First-principles data

Q: What does HSE06-D3(BJ)//r2SCAN+rVV10 give for the reaction Ga(CH3)3(g) → Ga(CH3)2* + CH3* (dissociative adsorption) at the two atoms of one dimer (bare Si and bare Si) on otherwise H-terminated Si(001)-(2×1) (2.36 nm² cell) (remark: not checked against measurements)?
A: The reaction energy relative to the separated reactants is -3.06 eV.

Task: estimate the rev-vdW-DF2 result for *BH2N(C(CH3)(NCH3))(CH3) → *BHN(C(CH3)(NCH3))(CH3) + *H over Ni(111) (remark: not checked against measurements).
Answer: reaction energy for separately adsorbed reactants and products -0.15 eV

Task: estimate the r2SCAN+rVV10//rev-vdW-DF2 result for the reaction SiI2* → SiI* + I* on Ni-terminated δ-Ni2Si(100) (axes b < a < c) (remark: not checked against measurements; a bond is so stretched that an adsorbate may be little more than its pieces).
Answer: reaction energy for separately adsorbed reactants and products -0.56 eV

Q: What does RPBE//r2SCAN+rVV10 give for the etch step *AlF3 + HCl(g) → *AlF3-Cl + H (on 1 O) (HCl splitting its H-Cl bond) on fluorinated α-Al2O3(1-102), with 8.2 terminal F and 8.2 bridging F per nm² (1.22 nm² cell) (remark: not checked against measurements; a surface atom is also pulled from its site; other bonds change too; the product isn't quite the equation's; the surface is metastable, as it has a lower form)?
A: The reaction energy from separated reactants to product is -0.73 eV.